First-principles data

compound, space group, case, functional, remark, result
Ag3SO3F3, "R3, #146", -, SevenNet-0 (machine-learned potential), doubtful: the cell is unstable against strain in DFT, elastic stiffness c11 17.31 GPa; elastic stiffness c12 29.46 GPa; elastic stiffness c13 6.31 GPa; elastic stiffness c33 19.82 GPa; elastic stiffness c44 0.43 GPa
PbCd4Se5, "I-4, #82", -, r2SCAN meta-GGA, -, elastic stiffness c33 57.15 GPa; elastic stiffness c44 9.02 GPa; νH 0.420; polycrystalline longitudinal sound velocity 3.200 km/s; shear sound speed (polycrystalline) 1.191 km/s; Debye temperature from elastic wave velocities 128.3 K
HfZrTaSe6, "R3, #146", -, rev-vdW-DF2, -, formation enthalpy -1.1 eV/atom
MgZn3Se4, "P-43m, #215", -, DFT (PBEsol), -, volume per atom 23 Å^3/atom
C2H6Zn, "P21/c, #14", 4 GPa, rMGGAC, doubtful, hole effective mass (harmonic mean over directions) 1.677 mₑ
C2N4O4S3, "C2/c, #15", -, PBEsol+D3, -, electron effective mass 3.25 mₑ
Cu2HgPbS2Se2, "Fmm2, #42", -, SevenNet-0 (machine-learned potential), -, Hill-averaged shear modulus GH 10.81 GPa; E_VRH 30.47 GPa; νH 0.409; polycrystalline longitudinal sound velocity 3.318 km/s; shear sound speed (polycrystalline) 1.301 km/s; Debye temperature from elastic wave velocities 151.0 K
Pb3CdSe4, "P4/mmm, #123", -, HSE06 hybrid DFT, -, theoretical VBM–CBM gap 0.4 eV